Calculations on tetragonal TaMoC2 (tantalum molybdenum carbide) [P4/mmm] with PET-OMat-S (machine-learned potential) yield a formation energy of -0.2 eV atom⁻¹.